Computed values

formula & system & theory & remark & result \\
\hline
bare Ru(0001) & reaction [C4H6O]H* + RuO4 → [C4H6O]ORuO2(OH)* at a full inhibitor layer of butanal (bound by butanal → C4H7O* + ½ H2; 3.8 per nm²), 1.57 nm² cell & optB88-vdW//r2SCAN+rVV10 & not checked against measurements; its electronic state is in doubt; the adsorbed precursor is ionized, so this holds only at about one per cell & ΔE‡ (from the adsorbed state) 0.55 eV \\
sulfur at the [1-10] tilt Σ11 (332) symmetric coincidence-site-lattice grain boundary in FCC Cu & on a Cu site at a distance of 2.4 Å from the grain boundary plane, 1 solute atom per 1.20 nm² of boundary & r2SCAN & this method missed its lab check & ΔE$_{seg}$ (bulk Cu substitutional reference, negative = exothermic segregation) -0.46 eV \\